Simulation summary

When the (20-3) face of ordered Rb0.5Na0.5Li3SiO4 (C2/m, No. 12) (top layer Li (out of Li2Si), then Rb0.5O2 (out of RbNaLi2O6), O, LiSi (out of Li2Si), Li (out of Li2Si), Rb0.5NaLi2O4 (out of RbNaLi2O6), O, LiSi (out of Li2Si) and Li2Si, from the bulk band edges) is calculated with r2SCAN, the valence band maximum below the vacuum level is 5.04 eV.

We ran HSE06 on the (101) face of Ga2Te5 (I4/m, No. 87) (top layer Te, then Ga, from the bulk band edges) and found that its valence band maximum below the vacuum level is 5.51 eV.

When the (02-21) surface of Ca3NiMnO6 (R-3c) (ending in O (out of CaNiO2) over O and Ca, from the bulk band edges) is calculated with HSE06, the valence band maximum below the vacuum level is 6.13 eV.

We ran r2SCAN+U on the (001) face of Ca2CrHfO6 (P21/c, No. 14) (top layer 2 O, then CrHf, from the bulk band edges) and found that its valence band maximum below the vacuum level is 5.59 eV.

We ran r2SCAN+rVV10 on the (100) surface of C12H6Br2Cu2FeN8 (C2/c) (ending in Cu over C, from the bulk band edges) and found that its valence band maximum below the vacuum level is 5.03 eV.

When the (100) face of C22H34Co2N2O20 (P-1, No. 2) (top layer O (out of CO), then a half layer of H, CO, O, a half layer of H, H, C (out of CO) and C, from the bulk band edges) is calculated with HSE06, the valence band maximum below the vacuum level is 6.99 eV.

When the (111) face of BaSF (C2/m, No. 12) (top layer SF, then 2 Ba, from the bulk band edges) is calculated with r2SCAN, the valence band maximum below the vacuum level is 4.49 eV.

When the (20-1) face of Na(CH4ON2)Cl·H2O (C2, No. 5) (top layer H, then O, H and H, from the bulk band edges) is calculated with HSE06, the valence band maximum below the vacuum level is 7.94 eV.

We ran HSE06 on the (0001) surface of rhombohedral K2LiAlF6 (R-3m) (ending in half a plane of Li over K, from the bulk band edges) and found that its valence band maximum below the vacuum level is 8.41 eV.

We ran r2SCAN on the (110) surface of SnWO4 (Pnna) (ending in O over O, O, W and O, from the bulk band edges) and found that its valence band maximum below the vacuum level is 5.94 eV.

When the (102) surface of RbLiO (Pnma) (ending in Li over Rb, from the bulk band edges) is calculated with r2SCAN, the valence band maximum below the vacuum level is 2.87 eV.

We ran HSE06 on the (10-10) face of Sr9Sn3O2 (P-3m1, No. 164) (top layer a half layer of Sr, then SrSnO, 2 Sr and SrSn, from the bulk band edges) and found that its valence band maximum below the vacuum level is 2.34 eV.

We ran r2SCAN on the (101) face of RhTaO4 (I41md, No. 109) (top layer a half layer of Rh, then O, from the bulk band edges) and found that its valence band maximum below the vacuum level is 5.76 eV.

When the (11-20) face of BaGe7P12 (R-3, No. 148) (top layer Ge, then P, from the bulk band edges) is calculated with HSE06, the valence band maximum below the vacuum level is 5.07 eV.

We ran r2SCAN+rVV10 on the (001) face of BaTm2S4 (Pnma, No. 62) (top layer S, then BaS, from the bulk band edges) (remark: 4f levels left out) and found that its valence band maximum below the vacuum level is 5.76 eV.

We ran HSE06 on the (021) face of ordered In0.125Ga0.875N (Cm, No. 8) (top layer InGa3N4, then N, from the bulk band edges) and found that its valence band maximum below the vacuum level is 5.91 eV.

We ran HSE06 on the (10-10) surface of K6Na3AlSb4 (P63/mmc) (ending in Na over Al, from the bulk band edges) and found that its valence band maximum below the vacuum level is 3.03 eV.

We ran HSE06 on the (110) surface of Sr2MnGe2O7 (P-421m) (ending in GeO over 2 O, from the bulk band edges) and found that its valence band maximum below the vacuum level is 5.53 eV.

When the (10-2) face of Tm2OS2 (P21/c, No. 14) (top layer S, then Tm, from the bulk band edges) is calculated with r2SCAN (remark: 4f levels left out), the valence band maximum below the vacuum level is 5.87 eV.

We ran r2SCAN on the (112) face of α-CsHF2 (top layer F, then Cs2H2F2, from the bulk band edges) and found that its valence band maximum below the vacuum level is 7.41 eV.

We ran HSE06 on the (01-1) surface of C28H28Cu2I2N6S2 (P-1) (ending in 2 H (out of C2H2) over 2 C (out of C2H2) and C2H2, from the bulk band edges) and found that its valence band maximum below the vacuum level is 5.08 eV.

When the (001) surface of Ag2CdGeTe2Se2 (C2) (ending in half a plane of Cd over Te, from the bulk band edges) is calculated with r2SCAN+rVV10, the valence band maximum below the vacuum level is 5.23 eV.

We ran HSE06 on the (010) face of β-ReCl4 (top layer Cl, then Cl, from the bulk band edges) and found that its valence band maximum below the vacuum level is 7.33 eV.

We ran r2SCAN on the (112) surface of Cu2CoSnSe4 (I-42m) (ending in 0.5 Se (out of 3 Se) over Cu2CoSn, from the bulk band edges) and found that its valence band maximum below the vacuum level is 4.85 eV.